Task: estimate the rVV10 result for C10H10O4Te2 (P-1) (at 1 GPa) (remark: doubtful).
Answer: electron band mass 1.61 m_0

Q: What does GW (G0W0 from r²SCAN) give for CrSe₄Te₂W₂ (P3m1) (P = 8 GPa)?
A: The theoretical band gap is 0.68 eV.

Task: estimate the PET-OMAD-S+D3(BJ) (machine-learned potential) result for ilmenite cadmium metastannate (R-3).
Answer: volume 12.8 Å3/atom

Task: estimate the HSEsol result for radium oxide (RaO) (Fm-3m).
Answer: Poisson's ratio νH in the Hill approximation 0.301, longitudinal sound speed in the polycrystalline material 3.683 km/s, vt (polycrystal) 1.965 km/s and Debye temperature (elastic) 231.2 K